DFT results

According to rVV10, a sheet of CaTlI3 (P21/m) (2 layers) has a cleaving energy of 0.29 J/m^2.
At the r2SCAN meta-GGA level, the In_Ga defect (site 3 of 3) in ordered Ga0.5Al0.5P (C2) (sublattice concentration 1/9) shows a cell length a of 5.494 Å, a cell parameter along the b axis of 16.45 Å, a length of lattice vector c of 5.492 Å, an average distance from the dopant site to its 4 nearest neighbors of 2.509 Å and a relative change in mean atomic volume of 1.337 %.
At the GAM level, the W_Pd defect in Pd2B (Pnnm) (sublattice concentration 1/16) (remark: doubtful: it includes the strain energy of another functional's geometry) shows an energy of substitution of 2.47 eV.
According to HSE06 hybrid DFT, Ca2BiSbO7 (Imma) has a mass per unit volume of 5.877 g cm⁻³, a mean NN distance of 2.073 Å, a cell length a of 7.471 Å, a cell parameter along the b axis of 10.42 Å, a length of lattice vector c of 7.593 Å and a Bi–neighbour distance averaged over the 6 closest atoms of 2.058 Å.
According to PBEsol+DMFT, a neutral Nb vacancy in NbMoCo4 (P-6m2) (36-atom cell) has a maximum PM-phase persistent d-shell moment of 0.453 μ_B and a largest instantaneous d-electron local moment of 1.812 μ_B.
According to GGA-PBEsol, the Sc_Sn defect in chalcopyrite ZnSnAs2 (sublattice concentration 1/10) (remark: doubtful) has an energy of substitution of -0.70 eV.
According to GGA-PBEsol, the La_Ba defect in Ba2TiRuO6 (Cmmm) (sublattice concentration 1/6) (remark: doubtful) has an energy of substitution of -1.84 eV.
At the MACE-MPA-0 (machine-learned potential) level, the Nb_Ga defect in chalcopyrite AgGaS2 (sublattice concentration 1/8) shows an energy of substitution of 0.30 eV.